Within DFT (r2SCAN), Na2CaEuF8 [I-4m2] is found to have a volume of 13 Å³ per atom.

PtLa₆As₂Se₃ [C2/m] was studied in r²SCAN+rVV10, where its μ_0M equals 0.025 T and its spin polarization P at the Fermi energy equals 0.0 %.

C4H10N8NiS2 [C2/c] was studied in r²SCAN+rVV10, where its C11 equals 78.2 GPa, its C12 equals 10.9 GPa, its C13 equals 22.7 GPa, its C22 equals 62.5 GPa, its C23 equals 13.5 GPa and its C33 equals 27.2 GPa.

Within DFT (r2SCAN), Hg₂Fr₂F₇ [C2/m] is found to have a wavelength at the reflectance minimum of 500 nm and a reflectivity at the dip wavelength of 6 %.

FeB12H12 [P-1] was studied in r²SCAN+rVV10, where its E_form equals -0.1 eV per atom.

Within r²SCAN + SOC, C4H12N4O6 [C2/c] is found to have a spin-orbit-induced spin splitting in the valence band of 0.00 meV, a coefficient α of the SOC-induced valence-band spin splitting of 0.00 eV Å, an energy separation of the spin-split conduction bands of 0.00 meV and a spin-splitting parameter α of the conduction band of 0.00 eV Å.

Within hybrid DFT (HSE06), ordered Hf₀.₈Ti₀.₂N [I4/m] is found to have a maximum absolute local magnetic moment on Ti (atomic-sphere integration) of 0.46 μB.

KCsTe₅ [Cm] was studied in r²SCAN+rVV10, where its mean atoms-in-molecules (AIM) charge on Cs equals 0.75 e, its mean atoms-in-molecules (AIM) charge on K equals 0.83 e and its mean atoms-in-molecules (AIM) charge on Te equals -0.31 e.